1. amorphous oxide of Ga and Zn in the atomic ratio 1:1, H atom (of a hydroxyl; nearest O at 0.985 and 1.78 Å; its O has Ga at 1.88 Å (which has 4 O), Zn at 1.99 Å (4 O)) at interstitial H (charge -1; as a hydroxyl; nearest metals Zn at 2.4 Å, Ga at 2.5 Å, Ga at 2.6 Å, Zn at 2.6 Å and Ga at 2.9 Å): LAK on r2SCAN geometries (remark: such values missed their lab check, which had only other elements; a learned potential made the glass; metals trap two of the electrons) quadrupolar coupling C_Q(²H) 0.229 MHz, EFG asymmetry parameter η 0.08
2. Zn interstitial in a-SiOCN with 11% H, charge state 0, averaged over cells: r2SCAN+rVV10 on r2SCAN geometries (remark: not checked against measurements; the glass is a bond-switching model; a lower path may be missing; an electronic state is unsure) migration barrier over 10 Å from the lowest-energy site 2.69 eV
3. tetragonal ZrSiO4 (I41/amd, no. 141), vacancy–La defect pair (Vac_{O}–La_{Zr}), charge -2, spin 1/2, about Cs symmetry, nucleus: O with 1 Si at 1.62 Å, 1 Zr at 2.10 Å and 1 La at 2.47 Å, 5.19 Å from the atom with the most spin, mean of 2 alike: DFT-HSE06 isotropic ¹⁷O HFCC -6.48 MHz, ¹⁷O anisotropic hfi parameter (A∥ − a)/2 -1.31 MHz, ¹⁷O quadrupole coupling constant -3.81 MHz, EFG asymmetry parameter η 0.10, spin density integrated over the atom's Voronoi cell 0.018 electrons, integrated s spin density inside the atomic PAW sphere 0.001 electrons
4. a-Si3N4 with 4.3 NH2/nm² and 4.3 NH/nm², etch step (*N)2(*NH)Si(NH2) + HF(g) → (*N)(*NH)SiF(NH2) + *NH (HF breaking the Si-N back bond (to *N), with a neighbouring group of the surface as the proton's relay), at the Si atom initially coordinated to four N atoms at 1.71, 1.71, 1.81 and 1.85 Å, breaking the 1.85 Å bond, 1.16 nm² supercell: r2SCAN+rVV10 (remark: one patch of a glass that a learned potential made; one site of one small amorphous model; the surface is metastable, as it has a lower form) highest occupied level of the slab relative to the vacuum level before reaction -4.52 eV, slab LUMO energy vs. vacuum before the reaction step -0.78 eV